DFT results

tetragonal CrMo4V (P4/mmm, #123); r²SCAN; nearest-neighbour bond length d(Mo–Cr) 2.64 angstrom; nearest-neighbour bond length d(V–Mo) 2.66 angstrom